compound  system  functional  remark  result
O3≡Si• dangling bond near the SiO2/Si0.5Ge0.5(001) interface, with the Si0.5Ge0.5 pseudomorphically strained to Si  3.6 Å into the amorphous SiO2 from interface 2, total charge 0, reaction: Si-H + HCl → Si-Cl + H2  DFT (r2SCAN)  one path at one site in one model; the products have a lower arrangement; not checked against measurements  ETS − EFS 2.07 eV; reaction energy (negative = exothermic) -0.50 eV
an In dangling bond (backed by two P and one O) near the interface of Al2O3 on In-terminated InP(001)  0.4 Å into the InP from interface 2, the lower cation-terminated (001) face of InP against Al2O3, total charge +1, reaction: In-H + H in a bond of the channel → bare In + H2  DFT (r2SCAN)  one path at one site in one model; the bonds that change differ from those named; not checked against measurements  ETS − EFS 1.39 eV
α-cristobalite SiO2(101) with 4.9 Si-CH3 per nm²  etch step (*O)3Si(CH3) + HF(g) → (*O)2SiF(CH3) + *OH (HF breaking the Si-O back bond), 1.63 nm² cell  RPBE//r2SCAN+rVV10  r2SCAN+rVV10 missed its lab check on barriers; a higher saddle may lie on the way; the saddle covers only a later part of the step; the saddle covers only part of the step  Ea (reverse) 0.23 eV
pristine Pt(111) surface  reaction MoO2Cl2 → MoO2Cl* + Cl* (dissociative adsorption), 1.07 nm² cell  r2SCAN+rVV10  this method missed its lab check on barriers; a higher saddle may lie on the way; a lower path may exist; its electronic state is in doubt; the saddle covers only a later part of the step; the saddle covers only part of the step; the saddle may be that of another motion  energy barrier of the reverse step 0.03 eV
H-terminated Ge(111) (one H per surface Ge atom)  etch step (*Ge)GeH3 + *Ge-H → *Ge + *Ge + GeH4(g) (GeH4 leaving, with a neighbour's H; once the site has reacted with 2 H2), 1.25 nm² cell  HSE06-D3(BJ)//r2SCAN+rVV10  r2SCAN+rVV10 missed its lab check on barriers; may include the relief of strain in an etched pit  activation energy of the reverse reaction starting from the adsorbed products 0.41 eV
W(110), with half a layer of O in threefold hollows (2×1)  reaction Hf(NMe2)4 → Hf(NMe2)3* + NMe2* (dissociative adsorption), 1.13 nm² cell  r2SCAN+rVV10  this method missed its lab check on barriers; a higher saddle may lie on the way; a lower path may exist; crowded by its periodic images; the saddle covers only a later part of the step; the saddle covers only part of the step  energy barrier of the reverse step 0.26 eV
Cl-terminated Si0.5Ge0.5(100)-(2×1) with one Cl per dimer atom  etch step (*Si)GeCl3 → *SiCl + GeCl2(g) (GeCl2 leaving; once the site has reacted with 2 HCl), at the Ge that starts bonded to Cl at 2.15, Cl at 2.15, Cl at 2.15 and Si at 2.43 Å, whose 2.15 Å bond breaks, whose 2.43 Å bond breaks, 1.22 nm² cell  RPBE//r2SCAN+rVV10  r2SCAN+rVV10 missed its lab check on barriers; includes the strain of a crowded layer; may include the relief of strain in an etched pit; one random arrangement of the alloy  activation energy of the reverse reaction starting from the adsorbed products 1.70 eV
oxygen vacancy near the a-ZrO2/a-Al2O3 interface  0.6 Å into the amorphous ZrO2 from interface 1, total charge 0, reaction: the O vacancy + H2 → 2 H on its cations  HISS  one path at one site in one model; the H2 is bound to the site; an end point may not be fully relaxed; more than one step, with one saddle converged; not checked against measurements  ETS − EFS 1.31 eV
clean MgO(100) slab  ligand transfer O* + PF5 → O-PF4* + F*, which hands F to a top Mg atom (originally bonded to 5 O), 1.41 nm² cell  HSE06-D3(BJ)//r2SCAN+rVV10  not checked against measurements; a higher saddle may lie on the way; a lower path may exist; includes a rearrangement of the surface; the saddle covers only part of the step; the saddle may be that of another motion  Eb,rev 0.24 eV
Ge_2O≡Ge dangling bond near the Ge(001)/HfO2 interface  0.4 Å into the Ge from interface 2, the lower (001) face of Ge against HfO2, total charge 0, reaction: Ge-H + H2O → Ge-OH + H2  HISS  one path at one site in one model; an end point may not be fully relaxed; may include a change elsewhere in the stack; the climb out of an intermediate well exceeds this barrier; more than one step, with one saddle converged; not checked against measurements  ETS − EFS 0.47 eV
V_O defect in the vicinity of the interface between HfO2/SiO2 and Si0.75Ge0.25(001) coherently strained to Si  0.7 Å into the amorphous SiO2 from interface 1, the upper (001) face of Si0.75Ge0.25 against SiO2, total charge 0, reaction: Si-Si + HF → Si-F + H-Si  r2SCAN+rVV10  one path at one site in one model; the products have a lower arrangement; not checked against measurements  ETS − EFS 2.72 eV; reaction energy (negative = exothermic) -1.63 eV
bare amorphous Al2O3 surface  ligand transfer O* + TiF4 → O-TiF3* + F*, which hands F to a top Al atom (originally bonded to 3 O), 1.11 nm² cell  HSE06-D3(BJ)//r2SCAN+rVV10  not checked against measurements; a higher saddle may lie on the way; includes a rearrangement of the surface; one patch of a glass that a learned potential made  Eb,rev 0.62 eV